Calculated properties

According to LAK on r2SCAN geometries, an H atom (neighbours Ga at 1.64 Å (which has 3 O), Zn at 1.71 Å (3 O); nearest O at 2.75 and 2.76 Å) at an O vacancy holding two H (charge 0; as two H on metals; the missing O was bonded to 1 In, 1 Ga and 2 Zn; nearest metals Ga at 1.9 Å, Zn at 2.2 Å, In at 2.4 Å, Zn at 2.5 Å and Ga at 3.5 Å) in amorphous InGaZnO4 (cooled at 3 K/ps) (remark: such values missed their lab check, which had only other elements; a learned potential made the glass) has a ²H quadrupole coupling constant C_Q of 0.081 MHz and an electric-field-gradient (EFG) asymmetry η of 0.27.